1. N at the Σ11 (113)[11̄0] symmetric tilt grain boundary of fcc Rh, energetically preferred interstitial position, 0.84 nm² of boundary area per solute atom: DFT (r2SCAN) (remark: this method missed its lab check) segregation energy from an interstitial site in bulk Rh (negative if bound) -0.52 eV